Compound  Symmetry  Functional  Enthalpy of mixing ΔH_mix from the I4̄2m end members CsNa₂TaS₄ and CsNa₂TaSe₄ [meV/atom]
CsNa₂TaSe₃S  Cm, no. 8  r²SCAN  -0.864